Computed values

When tetragonal BiPd2Tb5 [I4/mcm] is calculated with DFT (r2SCAN), the bulk elastic modulus is 66 GPa.
When rhombohedral CaLi4P2 [R-3m] is calculated with DFT (r2SCAN), the heat of formation is -0.96 eV per atom.
We ran DFT (r2SCAN) on tetragonal PbTb2Te [I41/amd] (remark: 4f moments left out) and found that its magnetic moment per atom is 0.00 μB per atom.
When η-carbide-type Pd2Zr4O is calculated with DFT (r2SCAN), the ρ is 8.07 g/cc, the signed distance to the hull of all other phases (positive above) is 3 meV/atom, the cohesive energy per atom is 6.07 eV per atom and the DOS at the Fermi level is 0.87 per eV per atom.
We ran DFT (r2SCAN) on the rhombohedral Mo3N2(10-17) surface [R-3m] and found that its electron work function is 4.17 eV.
We ran DFT (r2SCAN) on the cubic SnGaNb6(100) surface [Pm-3] and found that its ΔE_ads of undissociated H2O at the r²SCAN level is -0.87 eV.
We ran DFT (r2SCAN) on tetragonal Nb2La3N6 [I4/mmm] and found that its G is 83 GPa and its Young's modulus of elasticity is 213 GPa.
When tetragonal Pd4LaSi2 [P42/mnm] is calculated with DFT (r2SCAN), the G is 50 GPa and the Young's modulus of elasticity is 135 GPa.
We ran learned potential, on a structure that it relaxed and DFT didn't on the (011) face of orthorhombic trinickel boride (Ni3B) [Pnma] and found that its E_ads(H) from an ML potential on its own relaxed geometry without DFT relaxation is -0.63 eV.
When S in an interstitial position in orthorhombic Sc5As4Te [Immm] is calculated with DFT (r2SCAN), the binding energy of a single interstitial S atom is -1.43 eV, the partial atomic volume of a single added S atom is 28.8 Å^3 and the total magnetic moment of the cell with one extra S atom relative to the pristine cell is 0.00 μ_B.
When a neutral O vacancy in GaSiO3 [I41/a] is calculated with DFT (r2SCAN), the total magnetic moment change ΔM upon vacancy formation is 0.00 μ_B.
We ran r2SCAN+U+rVV10 on ZnMnGeO4 [Pnma] and found that its atomic volume is 11.6 Å³/atom.
When cubic ordered Ga0.25Al0.75Sb [P-43m] is calculated with G0W0 with spin-orbit coupling, the theoretical band gap is 1.08 eV.
We ran r2SCAN+rVV10 on ErAsSe [P4/nmm] (remark: 4f levels left out) and found that its theoretical band gap is 0.00 eV.
When the tetragonal TaTi4N4(310) surface [I4/m] is calculated with DFT (r2SCAN), the surface formation energy is 1.79 J/m^2.
When orthorhombic VBa2Se4 [Pnma] is calculated with DFT (r2SCAN), the atomic volume is 30.4 Å³/atom.